DFT (r2SCAN) run on Al8C3N4 [R-3m] finished: mean CLTE (1300 K) = 7.1 ppm/°C
DFT (r2SCAN) run on BaZn2(BO3)2 [P2_12_12_1] finished: mean CLTE (1000 K) = 9.5 ppm/°C, mean CLTE (1300 K) = 9.6 ppm/°C
DFT (r2SCAN) run on orthorhombic perovskite strontium hafnate [Pnma] finished: mean CLTE (100 K) = 4.3 ppm/°C, mean CLTE (200 K) = 6.7 ppm/°C, mean CLTE (300 K) = 7.9 ppm/°C, mean CLTE (400 K) = 8.4 ppm/°C, mean CLTE (500 K) = 8.8 ppm/°C, mean CLTE (700 K) = 9.1 ppm/°C [measured: linear thermal expansion coefficient = 11.3 10⁻⁶/K (orthorhombic perovskite, ceramic, 300 to 1100 K, average linear, high-temperature X-ray diffraction)]
DFT (r2SCAN) run on Ti3TaC4 [Pm-3m] finished: mean CLTE (100 K) = 1.8 ppm/°C, mean CLTE (200 K) = 4.2 ppm/°C, mean CLTE (300 K) = 5.6 ppm/°C, mean CLTE (400 K) = 6.4 ppm/°C, mean CLTE (500 K) = 6.8 ppm/°C, mean CLTE (700 K) = 7.2 ppm/°C